DFT results

Formula  Symmetry  Case  Functional  Remark  Gallium-69 contact hyperfine constant [MHz]  b(⁶⁹Ga) (axial hf term, A∥ = a + 2b) [MHz]
hexagonal gallium nitride  -  interstitial hydrogen complexed with a manganese substitutional on gallium (H_i–Mn_Ga), charge 0, spin 5/2, about C3v symmetry, nucleus: Ga with 4 N at 1.94 to 1.99 Å, 4.46 Å from the atom with the most spin  PBEsol on HSE06 geometries  the isotropic part lacks core polarization  23.3  1.55
zincblende gallium arsenide  -  arsenic-site vacancy complexed with a tin substitutional on gallium (VAs–SnGa), charge +1, spin 1/2, about Cs symmetry, nucleus: Ga with 4 As at 2.45 to 2.47 Å, 4.15 Å from the atom with the most spin  r²SCAN on HSE06 geometries  this charge is never the stable one; the isotropic part lacks core polarization; in a test radical the isotropic part was over 25% off the all-electron value  138  6.11
β-Ga2O3  C2/m  Cl on O's site next to Zn on Ga's site, charge +1, spin 1/2, on the Ga site with 4 O at a mean 1.84 Å and the O site with 3 Ga at a mean 1.91 Å, about C1 symmetry, nucleus: Ga with 6 O at 1.92 to 2.08 Å, 2.01 Å from the atom with the most spin  r²SCAN on HSE06 geometries  the isotropic part lacks core polarization; in a test radical the isotropic part was over 25% off the all-electron value  -50.8  0.00
monoclinic zirconium dioxide  -  gallium substitutional on zirconium complexed with a fluorine substitutional on oxygen (GaZr–FO), charge -1, spin 1/2, on the O site with 3 Zr at a mean 2.09 Å, about C1 symmetry, nucleus: Ga with 3 O at 1.92 to 2.07 Å, part of the defect and with the most spin  hybrid DFT (HSE06)  this charge is never the stable one; the isotropic part lacks core polarization  7616  41.8
zincblende gallium phosphide  -  oxygen substitutional on phosphorus complexed with a magnesium substitutional on gallium (OP–MgGa), charge -1, spin 1/2, about Cs symmetry, nucleus: Ga with 3 P at 2.36 to 2.38 Å, with the most spin  DD-PBE0 on HSE06 geometries  the isotropic part lacks core polarization  1764  80.2
monoclinic IGZO  P2/m  tungsten substitutional on indium (WIn), Ga and Zn ordered in rows, charge +1, spin 1, on the In site with 6 O at a mean 2.19 Å, about C2h symmetry, nucleus: Ga with 5 O at 1.86 to 2.16 Å, 3.61 Å from the atom with the most spin, mean of 2 alike  DD-PBE0 on HSE06 geometries  sensitive to the k-mesh; rough, as it's sensitive to the k-mesh; the isotropic part lacks core polarization  15.2  0.73
alpha-quartz silica  P3221  germanium substitutional on silicon complexed with a gallium substitutional on silicon (GeSi–GaSi), charge 0, spin 1/2, about C1 symmetry, nucleus: Ga with 4 O at 1.75 to 2.01 Å, part of the defect, 2.01 Å from the atom with the most spin  PBEsol on HSE06 geometries  HSE06, which gave the structure, may spread the hole too far; the isotropic part lacks core polarization  -60.1  -1.87
cubic carbon  Fd-3m  substitutional gallium atom (GaC), charge 0, spin 1/2, about C3v symmetry, nucleus: Ga with 4 C at 1.78 to 1.86 Å, part of the defect, 1.86 Å from the atom with the most spin  DD-PBE0 on HSE06 geometries  the isotropic part lacks core polarization  -130  73.5